Simulation summary

[rev-vdW-DF2] Sn3O4 (P21/c, No. 14), ultrathin sheet, 1-layer: electron affinity = 2.75 eV
[LDA] AuCsTe2Se (C2/c, No. 15), (100) slab, 9.7 Å thick film: electron affinity = 4.15 eV
[mBEEF] Y2MgBaO5 (Immm, No. 71), (100) slab, 5.6 Å thick film: electron affinity = 1.80 eV
[HSEsol] FrTlCl3, (110) film, about 8 Å thick, with Br for the outermost Cl: electron affinity = 4.55 eV
[r²SCAN] TlNa4I5 (Immm, No. 71), (010) slab, 9.9 Å thick film: electron affinity = 2.17 eV
[HISS] CdMgSSe (Cm, No. 8), (010) slab, 6.3 Å thick film: electron affinity = 3.24 eV
[r²SCAN] Zn2BaSb2 (Pnma, No. 62), (010) slab, 9.0 Å thick film: electron affinity = 2.88 eV
[AM05] BiRuSb (P21/c, No. 14), (010) slab, 6.8 Å thick film: electron affinity = 4.24 eV
[N12] AlCdSbS (R3m, No. 160), (11-20) slab, 4.3 Å thick film: electron affinity = 3.01 eV
[LDA] AlIn2NP2 (Imm2, No. 44), (010) slab, 7.9 Å thick film: electron affinity = 4.50 eV
[r2SCAN+D3(BJ)] TiCl2 (C2/m), sheet, 1 layer: electron affinity = 4.39 eV
[PBEsol] HgSe (Pmmn, No. 59), (100) slab, 6.5 Å thick film: electron affinity = 4.83 eV
[PBEsol] In5N4P (R3m, No. 160), (11-20) slab, 7.2 Å thick film: electron affinity = 4.66 eV
[PBEsol] InSr2As2 (Cmc21, No. 36), (100) slab, 8.6 Å thick film: electron affinity = 3.32 eV
[PBEsol] Bi2CsF7, film, in (100) orientation,, film thickness ~7 Å, plane indexed on the ordered lattice, H replacing the outermost F atoms: electron affinity = 2.97 eV
[SCAN+rVV10] Pb3S2I2, film, in (110) orientation,, around 12 Å in thickness, indices relative to the ordered structure's axes: electron affinity = 3.68 eV
[PBEsol] AlGa4InSb6 (Cm, No. 8), (010) slab, 13.1 Å thick film: electron affinity = 3.98 eV
[SOGGA] Zn4HgSTe4 (Imm2, No. 44), (100) slab, 8.5 Å thick film: electron affinity = 3.77 eV
[rMS-RPBEl] TaHfSi2C4 (P3m1, No. 156), (11-20) slab, 6.5 Å thick film: electron affinity = 2.99 eV
[HSE06] In2S3 (R-3c, No. 167), (10-10) slab, 7.6 Å thick film: electron affinity = 4.54 eV
[LDA] SnHf2S5Se, Zr on the Hf site (next to 6 S) in a sheet, 1 in every 6 substituted (remark: doubtful): electron affinity = 5.87 eV
[r²SCAN] cubic K2GeF6, (110) slab, 5.8 Å thick film: electron affinity = 1.56 eV
[HSE06] AlGaIn2Te4 (C2, No. 5), (100) slab, 7.0 Å thick film: electron affinity = 3.71 eV
[rVV10] Re2SSeTe2 (P-1, No. 2), ultrathin sheet, 1-layer: electron affinity = 4.08 eV